DFT (r2SCAN) run on AgCu₂Ga in P4/mmm, +1% biaxial strain in the (001) plane (remark: doubtful) finished: E_strained − E_unstrained = 0.710 meV/atom
MACE-MPA-0 (machine-learned potential) run on BiMn2ScO6 in R3, -0.8% biaxial strain in the (0001) plane finished: E_strained − E_unstrained = 1.315 meV/atom, average in-plane stress (tensile positive) = -2.141 GPa
DFT (PBE) run on InGaN2 in P3m1, +1% uniaxial strain along [0001], other dimensions held finished: E_strained − E_unstrained = 1.111 meV/atom, axial stress under uniaxial loading (tensile positive) = 2.773 GPa
DFT (PBEsol) run on Hf₃Zr₃N₄O₆ in Cm, +2.25% shear strain between [001] and [100] finished: E_strained − E_unstrained = 1.882 meV/atom, shear stress component = 1.929 GPa
MACE-MPA-0 (machine-learned potential) run on antiperovskite Fe₂Ni₂N in P4/mmm, +1.2% biaxial strain in the (001) plane finished: E_strained − E_unstrained = 2.099 meV/atom, average in-plane stress (tensile positive) = 2.679 GPa
DFT (PBEsol) run on InGaO₃ in R3̄, +0.8% uniaxial strain along [0001] finished: E_strained − E_unstrained = 0.284 meV/atom, axial stress under uniaxial loading (tensile positive) = 1.732 GPa
DFT-LDA run on antifluorite sodium oxide, -2.4% uniaxial strain along [111] finished: E_strained − E_unstrained = 1.955 meV/atom, axial stress under uniaxial loading (tensile positive) = -1.984 GPa
SevenNet-0 (machine-learned potential) run on In₂GaAlSb₄ in P3m1, -1.2% biaxial strain in the (11-20) plane finished: E_strained − E_unstrained = 1.678 meV/atom, average in-plane stress (tensile positive) = -0.676 GPa
rSCAN run on Ti₂CN in P4/mmm, +3% biaxial strain in the (001) plane (remark: doubtful: it includes the strain energy of another functional's geometry) finished: E_strained − E_unstrained = 22.14 meV/atom
rigid-ion Morse (force field) run on Ba₂ZrTiO₆ in P4/mmm, +3% biaxial strain in the (001) plane, other dimensions held finished: E_strained − E_unstrained = 28.08 meV/atom, average in-plane stress (tensile positive) = 9.915 GPa
CHGNet 0.3.0 (machine-learned potential) run on Pr2CuO4 in I4/mmm, -1% uniaxial strain along [100] finished: E_strained − E_unstrained = 0.402 meV/atom, axial stress under uniaxial loading (tensile positive) = -1.051 GPa
MACE-MPA-0 (machine-learned potential) run on fluorite-type nickel disilicide, +1.5% biaxial strain in the (001) plane finished: E_strained − E_unstrained = 3.420 meV/atom, average in-plane stress (tensile positive) = 2.677 GPa
GFN1-xTB (tight binding) run on Pb2SiSe4 in P21/c, +1.5% biaxial strain in the (001) plane, other dimensions held finished: E_strained − E_unstrained = 2.455 meV/atom, average in-plane stress (tensile positive) = 0.972 GPa
SevenNet-0+D3(BJ) (machine-learned potential) run on ilmenite-type magnesium metastannate, -1.5% biaxial strain in the (0001) plane finished: E_strained − E_unstrained = 5.012 meV/atom, average in-plane stress (tensile positive) = -4.720 GPa
PET-MAD-S 1.6 (machine-learned potential) run on Ge₅SiN₈ in F4̄3m, +1% uniaxial strain along [001] finished: E_strained − E_unstrained = 0.934 meV/atom, axial stress under uniaxial loading (tensile positive) = 3.108 GPa
MACE-MPA-0 (machine-learned potential) run on cubic barium zirconate in Pm3̄m, +4.5% biaxial strain in the (001) plane finished: E_strained − E_unstrained = 53.63 meV/atom, average in-plane stress (tensile positive) = 11.30 GPa